amorphous InGaZnO₄ (a-InGaZnO₄), O atom (bonded to 1 In, 1 Ga and 1 Zn; 1.73 Å from the defect) at an O vacancy holding two H (charge +2; as one H on metal and a hydroxyl; the missing O was bonded to 2 In, 1 Ga and 1 Zn; nearest metals In at 2.0 Å, Zn at 2.1 Å, Ga at 2.3 Å, In at 2.8 Å and Zn at 3.2 Å) by r²SCAN (remark: not checked against measurements; a learned potential made the glass; without the cell's charged background, about 0.2 eV higher per unit of positive charge; with the core hole its sign may differ) -> initial-state O 1s core-level binding energy shift relative to the O average in the defect-free film 0.16 eV, O 1s binding energy shift in the initial-state approximation, relative to the same atom without the defect 0.43 eV